Calculated properties

monoclinic arsenic triselenide [P2<sub>1</sub>/c, No. 14], gallium replacing arsenic, on the 4e site with 3 Se neighbours at a mean 2.42 Å by r2SCAN+rVV10 → distance from the Ga atom to its nearest neighbour, Se (charge 0) 2.38 Å, displacement of the Ga atom from the lattice site (charge 0) 0.53 Å, distance from the Ga atom to its nearest neighbour, Se (charge -2) 2.60 Å, displacement of the Ga atom from the lattice site (charge -2) 0.25 Å